First-principles data

With MACE-MPA-0 (machine-learned potential), we obtain for Sr2ZrRuO6 (space group C2/m) a lowest optical phonon frequency at Γ (imaginary shown as negative) of 60.21 cm⁻¹. Calculations on a two-dimensional (2D) nanosheet of VSeTe with DFT-PBE yield a largest local spin magnetic moment μ_spin of 1.063 Bohr magnetons. Calculations on Sc3InAlN5 (space group R3m) with SevenNet-0 (machine-learned potential) yield a ΔH_f of -1.31 eV per atom. Calculations on AlB3N4 (space group Imm2) (at 8 GPa) with PBE+D3 yield an electron effective mass of 0.41 m_e.